DFT-r2SCAN run on AlN (space group P63mc), ordered B-for-Al substitution (1 per 4 Al sites), wurtzite, charge-neutral Al3BN4 supercell, space group P3m1, B occupying entire (0001) planes, uniaxial tension along [0001], other stress components relaxed finished: interatomic distance of the most elongated Al-N neighbor pair at 0% strain in tension = 1.896 Å, interatomic distance of the most elongated Al-N neighbor pair at 1% strain in tension = 1.907 Å, interatomic distance of the most elongated Al-N neighbor pair at 2.5% strain in tension = 1.927 Å, interatomic distance of the most elongated Al-N neighbor pair at 5% strain in tension = 1.965 Å, interatomic distance of the most elongated Al-N neighbor pair at 7.5% strain in tension = 2.013 Å, interatomic distance of the most elongated Al-N neighbor pair at 10% strain in tension = 2.074 Å
optB88-vdW//r2SCAN+rVV10 run on amorphous HfO2 surface bearing 6.7 OH groups per nm², reaction [C4H10O3P]H* + Ru(EtCp)2 → [C4H10O3P]Ru(EtCp)* + EtCpH (Ru(EtCp)2 = bis(ethylcyclopentadienyl)ruthenium) at a full inhibitor layer of butylphosphonic acid (bound by BuPO3H2 + OH* → PC4H10O3* + H2O; 3.3 per nm²), cell footprint 1.19 nm² (remark: not checked against measurements; one patch of a glass that a learned potential made) finished: ΔE, separated reactants → adsorbed products = 0.58 eV, E(separated products) − E(separated reactants) = 1.52 eV